We ran DFT-HSE06 on ordered Sc0.4In0.2Ga0.4N (C2/m, monoclinic) and found that its calculated band gap is 3.2 eV.
When a (100)-oriented film of Rh2CoSe6 (rhodium cobalt selenide) (thickness ≈ 9 Å, indices referred to the ordered cell) is calculated with HSEsol+SOC, the calculated band gap is 0.0 eV.
When ordered Ag2Zn0.5Cd0.5AlTe4 (C2, monoclinic) is calculated with DFT-HSE06, the calculated band gap is 0.0 eV.
When Zr6AlO (zirconium aluminum oxide) (R-3, rhombohedral) is calculated with DFT-PBEsol, the calculated band gap is 0.0 eV.
We ran DFT-r2SCAN on a (110)-oriented surface of Zr3Fe2Cu intermetallic (P4/mmm, tetragonal) (film thickness 4.4 Å) and found that its calculated band gap is 0.0 eV.
We ran r2SCAN+rVV10 on a (001)-oriented AsPd2Se surface (P2_1/c, monoclinic) (film thickness 8.5 Å) and found that its calculated band gap is 0.0 eV.
We ran DFT-HSE06 on VW5Mo6 intermetallic (Immm, orthorhombic) and found that its calculated band gap is 0.0 eV.
When a (010)-oriented K2PbSSe surface (P2_1/m, monoclinic) (film thickness 8.6 Å) is calculated with DFT-HSE06, the calculated band gap is 2.6 eV.
We ran DFT-HSE06 on the (110) surface of Zr3Ti2Ag (P4/mmm) (10.8 Å film) and found that its calculated band gap is 0.0 eV.
We ran DFT-r2SCAN on a (001)-oriented surface of Cu2In intermetallic (Cmcm, orthorhombic) (film thickness 4.3 Å) and found that its calculated band gap is 0.0 eV.
We ran HSE12 on a two-dimensional (2D) nanosheet of ordered SnSSe0.5Te0.5 (Pm, monoclinic) (1 monolayer) and found that its calculated band gap is 0.7 eV.
When Fe4Pt2Pd3 intermetallic (C2/m, monoclinic) is calculated with DFT-HSE06, the calculated band gap is 0.0 eV.
We ran vdW-DF-cx on Sn2PtS6 (tin platinum sulfide) (C2/m, monoclinic) and found that its calculated band gap is 1.4 eV.
When ordered LaPtSb0.5P0.5 (P3m1, trigonal) is calculated with DFT-HSE06, the calculated band gap is 0.0 eV.
We ran DFT-r2SCAN on Rh2AgSn2 intermetallic (P4/mbm, tetragonal) and found that its calculated band gap is 0.0 eV.
When CeRuSn intermetallic (C2/m, monoclinic) is calculated with r2SCAN+SOC, the calculated band gap is 0.0 eV.
When a two-dimensional (2D) nanosheet of Cl2O2Os (I4/mmm, tetragonal) (2 monolayers) is calculated with HISS, the calculated band gap is 0.0 eV.
We ran DFT-HSE06 on RbLiSnBrCl5 (P1) and found that its calculated band gap is 4.0 eV.
When Nb2Ru6B (niobium ruthenium boride) (Fm-3m, cubic) is calculated with DFT-r2SCAN, the calculated band gap is 0.0 eV.
When Zr2Sn intermetallic (Pnma, orthorhombic) is calculated with DFT-PBEsol, the calculated band gap is 0.0 eV.
When a sheet of InSbSe (Pm) (2 layers) is calculated with r2SCAN+D3(BJ), the calculated band gap is 1.2 eV.
We ran HISS on the (010) surface of BiVO4 (Pbcn) (11.9 Å film) and found that its calculated band gap is 4.5 eV.
We ran DFT-PBEsol on Sc6IrTe2 (P-62m) and found that its calculated band gap is 0.0 eV.
When a (001) film of LaIr4Ge6 (about 9 Å thick (on the ordered crystal's own axes)) is calculated with HSE12s+SOC, the calculated band gap is 0.0 eV.
When the (10-10) surface of Y3PtGa3Sn2 (P-62m) (12.5 Å film) is calculated with DFT-HSE06, the calculated band gap is 0.0 eV.
When a (110)-oriented surface of ZrTiC (zirconium titanium carbide) (C2/m, monoclinic) (film thickness 12.2 Å) is calculated with vdW-DF-cx, the calculated band gap is 0.0 eV.
When Cu4SiGeSe6 (Cm) is calculated with DFT-HSE06, the calculated band gap is 1.3 eV.
We ran evGW@r2SCAN on K2TlInAu4I8 (P222) (remark: doubtful: the step to a band edge, which was taken from another method's bands, may not hold here) and found that its calculated band gap is 4.2 eV.
When a (110)-oriented ordered LaIn0.5Ga0.5 surface (P4/mmm, tetragonal) (film thickness 8.0 Å) is calculated with HISS+SOC, the calculated band gap is 0.0 eV.
When TiVO4 (I41md) is calculated with WC, the calculated band gap is 0.0 eV.
We ran DFT-HSE06 on Sr4Cu4SOSe2F4 (I4mm) and found that its calculated band gap is 2.0 eV.
When a sheet of Mn2SSe2 (R-3m) (2 layers) is calculated with DFT-HSE06, the calculated band gap is 0.0 eV.